{"compound": "CrO6Zn3", "space_group": "R3", "method": "OFR2", "electron effective mass m* [m0]": 0.51}
{"compound": "Al2AsBiH2Rb2", "space_group": "Pm", "system": "uniaxial strain ε = -2.4% along [010]", "method": "DFT-r2SCAN", "electron effective mass m* [m0]": 0.15}
{"compound": "Hg2InLiS2Se2", "space_group": "P-4", "system": "(001)-plane biaxial strain: -1%", "method": "DFT-r2SCAN", "electron effective mass m* [m0]": 0.14}
{"compound": "C24H14N2O2S2", "space_group": "P2_1/c", "method": "mBEEF", "remark": "doubtful", "electron effective mass m* [m0]": 5.20}
{"compound": "Pt4AsN7", "space_group": "R3", "method": "DFT-r2SCAN", "remark": "doubtful: the gap is so narrow that the bands may be inverted", "electron effective mass m* [m0]": 0.25}
{"compound": "BaPtS6Te", "space_group": "P-31c", "method": "DFT-r2SCAN", "electron effective mass m* [m0]": 2.02}
{"compound": "BrH3Pb", "space_group": "Cmc2_1", "method": "HSE06+D3", "electron effective mass m* [m0]": 0.38}
{"compound": "Li2CdSiSe4", "space_group": "Pmn21", "method": "DFT (LDA)", "electron effective mass m* [m0]": 0.20}
{"compound": "SrCu2O2", "space_group": "I41/amd", "method": "DFT-PBEsol", "electron effective mass m* [m0]": 0.30}
{"compound": "ordered Cd0.25Hg0.25Zn0.5Te", "space_group": "Pm", "system": "(001)-plane biaxial strain: +2.4%, cell clamped out of plane", "method": "GLLB-SC", "electron effective mass m* [m0]": 0.05}
{"compound": "S2Si", "space_group": "P6_322", "method": "DFT-r2SCAN", "electron effective mass m* [m0]": 0.46}
{"compound": "Ba3SrGe2O6", "space_group": "P-3m1", "method": "rev-vdW-DF2", "electron effective mass m* [m0]": 0.73}